{"compound": "monoclinic CdZn2S3", "space_group": "Cm", "method": "HSE06 hybrid DFT", "calculated energy gap [eV]": 2.73}
{"compound": "tetragonal CuRh2O4", "system": "Cl(O), 1-in-16 replacement", "method": "HSE06 hybrid DFT", "remark": "doubtful: it includes the strain energy of another functional's geometry", "ΔE_sub [eV]": 1.10}